First-principles data

At the DFT (PBEsol) level, Al3P2As (C2/m) shows a hole mass (harmonic mean over directions) of 0.286 m_e, a shear modulus (Hill average) of 39.34 GPa, a Young's modulus (Hill average) of 100.2 GPa, a Poisson's ratio (Hill average) of 0.273 and a Vickers hardness (empirical estimate) of 5.941 GPa. At the SCAN+rVV10 level, AuZrMgLi (F-43m) shows a hole mass (harmonic mean over directions) of 0.314 m_e. According to HSE06 hybrid DFT, ScSbCr2O6 (R3) (remark: not the ground state; doubtful) has a hole mass (harmonic mean over directions) of 4.349 m_e. According to r2SCAN meta-GGA, In4P3As (P3m1) has a hole mass (harmonic mean over directions) of 0.161 m_e. According to r2SCAN meta-GGA, Pb2KRbS3 (Cm) has a hole mass (harmonic mean over directions) of 0.534 m_e and a highest zone-centre vibration of the computed cell of 264.8 cm⁻¹. According to r2SCAN meta-GGA, ZnCdMgTe3 (Cm) has a hole mass (harmonic mean over directions) of 0.332 m_e. According to r2SCAN meta-GGA, ZnHgMgS3 (Cm) (remark: doubtful) has a hole mass (harmonic mean over directions) of 0.472 m_e. According to r2SCAN+rVV10, KRbCl2F2 (Cmcm) (remark: doubtful) has a hole mass (harmonic mean over directions) of 3.066 m_e. At the DFT (PBEsol) level, InAgSiS4 (I-4) shows a hole mass (harmonic mean over directions) of 1.145 m_e, a shear modulus (Hill average) of 20.87 GPa, a Young's modulus (Hill average) of 52.58 GPa, an elastic constant C11 of 55.13 GPa and an elastic constant C12 of 27.52 GPa. According to mBJ, IrPbCsH6 (P3m1) (remark: doubtful) has a hole mass (harmonic mean over directions) of 7.888 m_e. According to r2SCAN meta-GGA, BaCaS4 (P2/c) has a hole mass (harmonic mean over directions) of 0.715 m_e and a highest zone-centre vibration of the computed cell of 470.7 cm⁻¹. According to DFT-LDA, CdB2SiO6 (R-3) has a hole mass (harmonic mean over directions) of 1.656 m_e. At the r2SCAN+rVV10 level, RbKCs2Se2 (P-4m2) shows a hole mass (harmonic mean over directions) of 2.173 m_e. At the optB88-vdW level, AuRb4Br2Cl (P2/m) (remark: doubtful) shows a hole mass (harmonic mean over directions) of 2.196 m_e. At the optB88-vdW level, AgK5O2Po (P4/mmm) shows a hole mass (harmonic mean over directions) of 1.386 m_e. According to r2SCAN+D3(BJ)-ATM, FrCs3I4 (Cmmm) has a hole mass (harmonic mean over directions) of 1.277 m_e. At the r2SCAN+D3(BJ) level, PbFCl-type LaSeF shows a hole mass (harmonic mean over directions) of 0.494 m_e. According to r2SCAN meta-GGA, Bi2Ag2Ba2Se5S (Pm) has a hole mass (harmonic mean over directions) of 1.266 m_e, a highest zone-centre vibration of the computed cell of 209.8 cm⁻¹ and an energy of mixing from BaAgBiSe3 and BaAgBiS3 in the P21/m structure of 2.797 meV/atom. At the LDA+U level, TaCuO3 (R-3c) (remark: doubtful) shows a hole mass (harmonic mean over directions) of 2.650 m_e. According to HISS, ZnCaBaAs2 (Cmc21) has a hole mass (harmonic mean over directions) of 0.324 m_e. According to DFT-LDA, AlAgTe2O8 (C2/m) has a hole mass (harmonic mean over directions) of 2.603 m_e. At the TASK level, Ca4Sr2P3At3 (C2/m) shows a hole mass (harmonic mean over directions) of 0.866 m_e. According to DFT (PBEsol), ordered AlAs0.6Sb0.4 (Imm2) has a hole mass (harmonic mean over directions) of 0.309 m_e, a shear modulus (Hill average) of 34.60 GPa, a Young's modulus (Hill average) of 87.82 GPa, a Poisson's ratio (Hill average) of 0.269 and a Vickers hardness (empirical estimate) of 5.225 GPa. According to DFT-LDA, RhNaRb2F6 (Fm-3m) (using the K2NaRhF6 cell parameters) (remark: doubtful) has a hole mass (harmonic mean over directions) of 5.609 m_e. According to r2SCAN meta-GGA, GaAl3Mg4As4O4 (P1) has a hole mass (harmonic mean over directions) of 1.097 m_e, a highest zone-centre vibration of the computed cell of 607.4 cm⁻¹ and an energy of mixing from MgGaAsO and MgAlAsO in the Pca21 structure of 0.567 meV/atom. At the SCAN+rVV10 level, LiSiNO (Pmmn) (remark: doubtful) shows a hole mass (harmonic mean over directions) of 0.693 m_e. According to r2SCAN meta-GGA, LiAgPb2I6 (R3) (remark: doubtful) has a hole mass (harmonic mean over directions) of 1.450 m_e. At the DFT-LDA level, Rb2PoI6 (I4/m) (remark: doubtful) shows a hole mass (harmonic mean over directions) of 0.738 m_e. According to HSE06 hybrid DFT, Al2NP (P3m1) (remark: doubtful) has a hole mass (harmonic mean over directions) of 0.395 m_e. According to DFT-LDA, Ag2SrSe2 (P-3m1) has a hole mass (harmonic mean over directions) of 0.151 m_e. At the r2SCAN meta-GGA level, Fr2Au6Se3S (Cm) shows a hole mass (harmonic mean over directions) of 0.668 m_e, a shear modulus (Hill average) of 4.96 GPa, a Young's modulus (Hill average) of 13.07 GPa, a highest zone-centre vibration of the computed cell of 323.7 cm⁻¹, an energy of mixing from FrAu3Se2 and FrAu3S2 in the P-3m1 structure of 1.176 meV/atom and a Poisson's ratio (Hill average) of 0.319. At the DFT (PBEsol) level, TaAsO5 (P4/n) (remark: doubtful: two programs disagree under PBEsol) shows a hole mass (harmonic mean over directions) of 3.134 m_e and an elastic constant C33 of 187.5 GPa.